First-principles data

When an O atom (bonded to 3 Ga; 3.62 Å from the defect) at interstitial H (charge -1; as a hydroxyl; nearest metals Ga at 2.4 Å, Ga at 2.5 Å, Ga at 2.7 Å, Ga at 3.3 Å and Ga at 3.3 Å) in non-crystalline Ga2O3 is calculated with HSE06 on r2SCAN geometries (remark: such values missed their lab check; a learned potential made the glass; metals trap two of the electrons; includes a lasting rearrangement of the glass), the ¹⁷O C_Q is 6.80 MHz.
When an O atom (bonded to 1 In and 2 Zn; 3.40 Å from the defect) at an O vacancy (charge 0; the missing O was bonded to 2 In and 1 Ga; nearest metals In at 1.3 Å, In at 1.9 Å, Ga at 2.6 Å, Zn at 3.1 Å and In at 3.9 Å) in amorphous In-Ga-Zn oxide (In:Ga:Zn = 4:1:1) is calculated with DFT-r2SCAN (remark: such values missed their lab check; a learned potential made the glass), the ¹⁷O C_Q is 5.45 MHz and the quadrupole asymmetry parameter η is 0.07.
We ran LAK on r2SCAN geometries on an O atom (bonded to 2 Ga and 1 Zn; 3.01 Å from the defect) at an O vacancy holding two H (charge +2; as one H on metal and a hydroxyl; the missing O was bonded to 1 In, 1 Ga and 1 Zn; nearest metals Zn at 1.9 Å, Ga at 2.1 Å, In at 2.9 Å, Ga at 3.3 Å and Ga at 3.3 Å) in amorphous In-Ga-Zn oxide (In:Ga:Zn = 1:2:1) (remark: such values missed their lab check; a learned potential made the glass) and found that its ¹⁷O C_Q is 4.79 MHz.
When an O atom (bonded to 1 In and 2 Ga; 3.49 Å from the defect) at an O vacancy (charge +2; the missing O was bonded to 1 In and 2 Ga; nearest metals In at 2.2 Å, Ga at 2.4 Å, Ga at 2.8 Å, In at 2.9 Å and In at 3.4 Å) in amorphous oxide of In and Ga in the atomic ratio 1:1 is calculated with DFT-r2SCAN (remark: such values missed their lab check; a learned potential made the glass; includes a lasting rearrangement of the glass), the ¹⁷O C_Q is 4.94 MHz and the quadrupole asymmetry parameter η is 0.35.